crystal & symmetry & theory & E$_{g}$^dir − E$_{g}$ (DD-r2SCANH) [eV] \\
\hline
LiAl(PO4)(OH) & P-1 & DD-r2SCANH & 0.03 \\
K3V(O2)4 & I-42m & DD-r2SCANH & 0.18 \\
O8 P3 Rb1 & P1 & DD-r2SCANH with spin-orbit coupling & 0.02 \\
β-tellurium(IV) oxide & Pbca & DD-r2SCANH with spin-orbit coupling & 0.00 \\
Ag2 Se4 W1 & I$\bar{4}$2m & DD-r2SCANH with spin-orbit coupling & 0.32 \\
PbSnO2 & P4mm & DD-r2SCANH with spin-orbit coupling & 1.45 \\
Cs1 O4 Tl1 W1 & Pnma & DD-r2SCANH with spin-orbit coupling & 0.05 \\
bismuth(III) fluoride (BiF$_{3}$) & Ama2 & DD-r2SCANH with spin-orbit coupling & 0.00 \\
Cs1 Cu3 Se2 & P$\bar{3}$m1 & DD-r2SCANH with spin-orbit coupling & 0.03 \\
Ruddlesden-Popper Ba$_{2}$ZrS$_{4}$ & - & DD-r2SCANH with spin-orbit coupling & 0.13 \\
Ca2 O6 Sb1 Sc1 & R3 & DD-r2SCANH with spin-orbit coupling & 0.00 \\
Cs2KYBr6 & Fm-3m & DD-r2SCANH with spin-orbit coupling & 0.00 \\
phosphoric anhydride (P$_{2}$O$_{5}$) & I2$_{1}$3 & DD-r2SCANH & 0.19 \\
enargite-type copper(I) tetrathiophosphate & - & DD-r2SCANH with spin-orbit coupling & 0.12 \\
I6 La1 Na3 & C2 & DD-r2SCANH with spin-orbit coupling & 0.24 \\
Au1 K1 Se1 & Cmcm & DD-r2SCANH with spin-orbit coupling & 0.34 \\
Br1 F1 Hg4 O2 & P$\bar{1}$ & DD-r2SCANH with spin-orbit coupling & 0.19 \\
O1 Sr2 Te1 & P4/nmm & DD-r2SCANH with spin-orbit coupling & 0.00 \\
Ca1 F6 Sr2 & P$\bar{3}$m1 & DD-r2SCANH with spin-orbit coupling & 0.14 \\
Tl3NbS4 & I-43m & DD-r2SCANH with spin-orbit coupling & 0.31 \\
beryllium polyphosphate (BeP$_{2}$O$_{6}$) & C2 & DD-r2SCANH & 0.30 \\
Ga2Al4O9 & C2/m & DD-r2SCANH with spin-orbit coupling & 0.12 \\
KSiBO4 & Cm & DD-r2SCANH & 0.06 \\
Y(OH)2F & P-1 & DD-r2SCANH with spin-orbit coupling & 0.02 \\